- hydroxylated α-Al2O3(0001) surface (15.3 bridging OH nm⁻²), reaction O-AlEt2* + H2O2 → O-AlEt(OEt)* + H2O (oxidant's insertion; following O-H* + AlEt3 → O-AlEt2* + C2H6; the grafted Al is bonded to one O and one OH of the surface), A = 1.37 nm² per surface cell: transition-state theory on RPBE//r²SCAN+rVV10 (remark: not checked against measurements) log10(rate/s⁻¹) per free site from the gas at 1 Torr, 100 °C -3.9, log10(rate/s⁻¹) per free site from the gas at 1 Torr, 200 °C -2.8, log10(rate/s⁻¹) per free site from the gas at 1 Torr, 300 °C -2.1, log10(rate/s⁻¹) per free site from the gas at 1 Torr, 400 °C -1.6, common logarithm of the rate constant in s⁻¹ for the adsorbed reactant to cross the barrier at 100 °C 4.1, common logarithm of the rate constant in s⁻¹ for the adsorbed reactant to cross the barrier at 200 °C 5.8
- MoI4* → MoI3* + I* step on Si-terminated Mo3Si(110) at a CH3 precoverage of 7.4 nm⁻², in-plane cell area 1.35 nm²: rev-vdW-DF2 (remark: this method missed its lab check on clean surfaces' barriers; the layer has a lower arrangement that the search missed; the layer rearranges into a higher form than its reference, and a lower one may exist; only an estimate, as no saddle converged) E_a from the adsorbed reactant 0.60 eV
- the gas-phase silylation IrCl3 + SiHCl3 → Ir(SiCl3)Cl2 + HCl: transition-state theory with Eckart tunneling on PW6B95-D3(BJ)//ωB97X-D3(BJ) (remark: not checked against measurements; overstated, as the saddle lies below the reactants; strong spin-orbit coupling is left out) log₁₀ of the second-order rate constant (cm³ molecule⁻¹ s⁻¹) in the infinite-pressure limit at 100 °C -9.8, log₁₀ of the second-order rate constant (cm³ molecule⁻¹ s⁻¹) in the infinite-pressure limit at 200 °C -10.4, log₁₀ of the second-order rate constant (cm³ molecule⁻¹ s⁻¹) in the infinite-pressure limit at 300 °C -11.1, log₁₀ of the second-order rate constant (cm³ molecule⁻¹ s⁻¹) in the infinite-pressure limit at 400 °C -11.6
- clean W(110) surface, surface W atom (bonded to 10 W, and to Mg of the adsorbate; 0.1 Å below the adsorbate-free surface's top heavy atom; one of 2 alike) beside intact adsorbed MgCp2, θ = 0.88 nm⁻²: r²SCAN+rVV10 (remark: partly dissociated, with a bond stretched by over 18%) shortest W-W bond distance 2.62 angstrom, largest bond length d(W–W) 3.26 angstrom, tungsten–magnesium bond distance to the adsorbate 2.80 angstrom
- magnesium atom replacing aluminum at the Σ3 [1-10](112) symmetric tilt grain boundary in RhAl of CsCl type, 1 solute atom per 0.87 nm²: DFT-r2SCAN (remark: not checked against measurements) ΔW_sep per solute atom (Rice-Wang), solute at the most stable site of either fracture surface, negative for embrittlement -0.22 eV, segregation-induced change in ideal work of fracture per unit area, solute at its most stable site on either fracture surface -0.04 J m⁻², ΔE_seg,surf vs substitutional site in bulk RhAl, most stable site on either fracture surface, negative if bound -0.14 eV
- monoclinic hafnium oxide, pair made of silicon substituting for hafnium and hydrogen in an interstitial position (Si_Hf–H_i), net magnetization 1 μB (q = 0), 0 μB (q = -1): DFT-r2SCAN (remark: one charge is never the lowest (negative U); the host also self-traps holes; such energies were too low in their lab check) vertical hole photoionization energy of the defect in charge state 0 4.27 eV
- As on Ga's site with added H near the interface of Al2O3 on cation-terminated In0.5Ga0.5As(001), 9.3 Å into the In0.5Ga0.5As from interface 2, the lower cation-terminated (001) face of In0.5Ga0.5As against Al2O3: DFT-r2SCAN (remark: one site in one model; the passivant doesn't stay bonded at the defect; not checked against measurements) detachment energy of hydrogen as a free atom, with the charge state staying at +1 2.13 eV, binding energy relative to an isolated H atom (positive if bound) with the Fermi level at the valence band maximum of In0.5Ga0.5As 2.13 eV, binding energy relative to an isolated H atom with the Fermi level at midgap of In0.5Ga0.5As (positive = bound) 2.13 eV, hydrogen binding energy referenced to the isolated atom in the n-type limit (Fermi energy at the CBM of In0.5Ga0.5As, positive if favorable) 2.13 eV
- OOH coadsorbed with EtCp on Ru(0001) (EtCp preadsorbed at 1.9 nm⁻²), in-plane cell area 1.59 nm²: optB88-vdW//rev-vdW-DF2 (remark: the same calculation in rev-vdW-DF2 missed its lab check on clean surfaces; an adsorbed state may be short-lived) energy of formation from H2O(g) and H2(g) 2.53 eV
- O vacancy in the near-interface region of SiO2 on polar-face 4H-SiC, 3.5 Å into the amorphous SiO2 from interface 1, the Si face, (0001), of 4H-SiC against SiO2, total charge 0, reaction: Si-Si + a free H atom → Si• + H-Si, or a bridge of H: r²SCAN+rVV10 (remark: one path at one site in one model; the start is hardly a minimum; the reactants have a lower arrangement; the products have a lower arrangement; not checked against measurements) reaction energy ΔE_r (E_FS − E_IS) -1.99 eV
- interstitial H in amorphous In-Sn oxide (In:Sn = 1:1), mean over sites: HSE06 (relaxed in HSE06) (remark: a learned potential made the glass; probably too shallow; leaves out levels buried in the valence band, so may be too shallow) E_KS(H, occupied) − E_C at charge state -1 -1.76 eV
- clean C54-TiSi2(001) slab, surface Ti atom (bonded to 7 Si, and to 5 C of the adsorbate; 0.4 Å above the adsorbate-free surface's top heavy atom) beside reacted TiCp(NMe2)3 (split into C6H18N3Ti (on Si and Ti) and C5H5 (on Ti)), θ = 0.64 nm⁻²: r²SCAN+rVV10 (remark: the thin slab distorts; the surface is metastable, as it has a lower form; other products may be lower) smallest bonded Ti–Si distance 2.67 angstrom, longest Ti–Si bond 2.99 angstrom, shortest Ti–C bond length to the adsorbate 2.34 angstrom, d_max(Ti–C_ads) 2.46 angstrom
- amorphous In-Zn-O with In:Zn = 1:3, Zn atom (bonded to 4 O; 2.97 Å from the defect) at an O vacancy (charge +2; the missing O was bonded to 2 In and 1 Zn; nearest metals In at 2.4 Å, In at 2.4 Å, Zn at 2.7 Å, Zn at 3.0 Å and Zn at 3.4 Å): DFT-r2SCAN (remark: not checked against measurements; a learned potential made the glass; without the cell's charged background, about 0.2 eV higher per unit of positive charge; with the core hole its sign may differ) initial-state Zn 1s binding energy relative to the average for zinc in the defect-free film 0.22 eV, initial-state ΔBE(Zn 1s) vs. the same atom without the defect 0.06 eV
- Ru35Nb65 (amorphous), rapidly cooled from the melt, vibrations excluded: PBEsol + Kubo-Greenwood (remark: the same calculation in r2SCAN missed its lab check on glasses; not fully relaxed; a learned potential made the glass) residual resistivity 105 μΩ·cm
- lone Cu adatom at a square-microfaceted A step on Re(0001): r²SCAN+rVV10 (remark: this method missed its lab check on barriers) migration barrier on the upper terrace, by hopping 0.178 eV, activation energy for adatom hopping along the foot of the step 0.650 eV, barrier for adatom descent by rolling over the step edge, from the upper-edge site 0.373 eV, Ehrlich-Schwoebel (ES) barrier, hopping mechanism, as descent saddle minus terrace saddle 0.279 eV, step-edge exchange barrier for downward transport, referenced to the adatom at the upper edge 0.743 eV, Schwoebel barrier for exchange at the step edge (descent saddle less terrace saddle) 0.649 eV
- gas-phase silylation Ni(Me-amd)2 + SiH4 → Ni(Me-amd)(SiH3) + HMe-amd, HMe-amd: N,N'-dimethylacetamidine, Me-amd: N,N'-dimethylacetamidinate: ωB97X-D3(BJ) entropy change from separated reactants to the transition state on the singlet potential energy surface at 298 K and 1 bar -153.5 J/(mol K), ZPE contribution to ΔH‡ relative to the separated reactants on the singlet surface 4.0 kJ mol⁻¹
- zinc oxide, antimony substituting for zinc (Sb_Zn), orientation-averaged, 1E20 defects/cm3, defect charge +2 e, 1 unpaired e⁻, free-carrier scattering not included: HSE06 (partly with r²SCAN force constants) + T-matrix and Boltzmann transport (remark: the same calculation in r2SCAN missed its lab check on dopants that give free carriers; the defect's scattering is probably a little low; leaves out scattering by the defect's spin or reorientation) lattice thermal conductivity suppression (1 − κ_L/κ_L,0) at 300 K 63 %, Δ(1/κ) at 300 K 31 m K/kW
- a Si dangling bond (backed by two Si and one O) near the interface of HfO2 on Si(001), 0.6 Å into the Si from interface 2, the lower (001) face of Si against HfO2, total charge 0, reaction: Si-H + H2O → Si-OH + H2: RPBE (remark: one path at one site in one model; not checked against measurements) barrier for the forward reaction 1.49 eV, reverse activation energy 2.36 eV, reaction energy ΔE_r (E_FS − E_IS) -0.86 eV
- N vacancy near the amorphous Al2O3/amorphous Si3N4 interface, layer: amorphous Si3N4, distance from interface 2: 5.2 Å, bonded atoms: 3 Si: TASK (remark: one site in one model; one charge is only metastable; the defect moves or rebonds away from this site; its rebonding leaves an atom further out short of a bond; not converged with the cell's size; the same calculation in HSE06 missed its lab check) +3/+2 CTL referenced to the VBM of amorphous Si3N4 4.65 eV
- cobalt disilicide in #225, anti-site disordering, order parameter η = 0.74 (η = 1 ordered, η = 0 random), parallel initial spins, ions fixed, isotropic average, Mott two-current model (channel conductivities added): r²SCAN + Kubo-Greenwood on PBEsol geometries (remark: not checked against measurements; spin mixing could raise it; not fully relaxed; this functional tends to overestimate metals' moments) residual resistivity ρ_0 146 μΩ·cm
- Ge(100)-(2×1), with one OH and one H on each dimer, and every OH on the same side of the row, Cl atom (bonded to Mo; one of 2 alike) of intact adsorbed MoO2Cl2, coverage 0.78 per nm²: r²SCAN ΔSCF on r²SCAN+rVV10 geometries (remark: not checked against measurements; less sure, as electrons probably drifted into a level that the hole pulls down) Cl 2p3/2 binding energy minus that of Cl bonded to Mo in gaseous MoO2Cl2 -2.97 eV, Cl 2p3/2 BE shift due to final-state effects, referenced to Cl bound to Mo in MoO2Cl2 vapor -1.71 eV
- interstitial O near the a-HfO2/a-In2O3 interface, 1.0 Å from interface 1 in the amorphous In2O3 layer, with 1 Hf and 2 In nearest neighbors at charge +2 versus 2 Hf and 2 In at charge -2: DFT-HSE06 (remark: one site in one model; a metastable level; the glass itself may hold the carrier; the defect moves or rebonds away from this site; not converged with the cell's size; this method missed its lab check) +2/+1 CTL referenced to the VBM of amorphous In2O3 1.76 eV, E_CBM(a-In2O3) − ε(+2/+1) 0.27 eV, +2/+1 CTL referenced to the VBM of amorphous HfO2 2.04 eV, E_CBM(a-HfO2) − ε(+2/+1) 3.51 eV, +1/0 CTL referenced to the VBM of amorphous In2O3 0.70 eV, E_CBM(a-In2O3) − ε(+1/0) 1.34 eV
- Si0.5Ge0.5(100) (2×1) reconstruction with one F on each atom of the dimers, etch step (*Si)SiF3 + F(g) → *Si• + SiF4(g) (F• breaking the last Si-Si back bond; once the site has reacted with 2 F2), Si site starting with three Si–F bonds (1.56, 1.58, 1.59 Å) and one Si–Si bond (2.34 Å), 1.22 nm² periodic cell: rev-vdW-DF2//r²SCAN+rVV10 (remark: not checked against measurements; one random arrangement of the alloy) overall reaction energy, separated reactants to separated products -4.45 eV
- amorphous Ga2O3 (a-Ga2O3), O atom (bonded to 3 Ga; 2.67 Å from the defect) (the higher in coupling of 2 such) at an O vacancy holding two H (charge 0; as two H on metals; the missing O was bonded to 3 Ga; nearest metals Ga at 1.8 Å, Ga at 1.9 Å, Ga at 2.0 Å, Ga at 2.8 Å and Ga at 3.2 Å): HSE06 on r²SCAN geometries (remark: such values missed their lab check; a learned potential made the glass) ¹⁷O quadrupole coupling constant (C_Q) 7.42 MHz
- subsurface interstitial F under the Si-terminated ZrSi2(021) surface, axes c < a < b, the most weakly bound atom of an adsorbed layer of 9.8 F atoms/nm² (6 per cell), with the others left on the surface, most stable site up to 2.58 Å deep: BEEF-vdW on rescaled rev-vdW-DF2 geometries (remark: the same calculation in rev-vdW-DF2 missed its lab check on pure metals; metastable, as a structure with a displaced host atom lies lower) energy with respect to surface-adsorbed F 2.89 eV